Simulation summary

ReYB4 [Cmmm, orthorhombic]; r2SCAN meta-GGA; magnetic moment per atom: 0.00 Bohr magnetons per atom
NbSbO4 [C2/c, monoclinic]; HSE06 hybrid DFT; magnetic moment per atom: 0.00 Bohr magnetons per atom
NiCuS4 [P21/c, monoclinic]; r2SCAN meta-GGA; magnetic moment per atom: 0.00 Bohr magnetons per atom
Pt3LaB [P4mm, tetragonal]; r2SCAN meta-GGA; magnetic moment per atom: 0.00 Bohr magnetons per atom
CuCs2HCl6 [P42/mnm, tetragonal]; r2SCAN+rVV10; magnetic moment per atom: 0.00 Bohr magnetons per atom
SnInTe2 [I41/amd, tetragonal]; r2SCAN meta-GGA; magnetic moment per atom: 0.00 Bohr magnetons per atom
NbPS [Immm, orthorhombic]; r2SCAN meta-GGA; magnetic moment per atom: 0.00 Bohr magnetons per atom
KIO3 [R3c]; r2SCAN meta-GGA; magnetic moment per atom: 0.00 Bohr magnetons per atom
tin telluride [R-3m, rhombohedral]; r2SCAN+rVV10; magnetic moment per atom: 0.00 Bohr magnetons per atom
BeLa2CO [I4mm, tetragonal]; r2SCAN+rVV10; magnetic moment per atom: 0.00 Bohr magnetons per atom
SrY2Te3Se3 [Pmmn]; r2SCAN+rVV10; magnetic moment per atom: 0.00 Bohr magnetons per atom
yttrium fluoroselenide [P4/nmm, tetragonal]; r2SCAN meta-GGA; magnetic moment per atom: 0.00 Bohr magnetons per atom
Re2B3 [R-3m, rhombohedral]; r2SCAN meta-GGA; magnetic moment per atom: 0.00 Bohr magnetons per atom
ZrBrClF [P21/m]; rev-vdW-DF2; magnetic moment per atom: 0.00 Bohr magnetons per atom
HT-PtTiGe; r2SCAN meta-GGA; magnetic moment per atom: 0.00 Bohr magnetons per atom
ZrNaS2 [R-3m, rhombohedral]; r2SCAN+rVV10; magnetic moment per atom: 0.00 Bohr magnetons per atom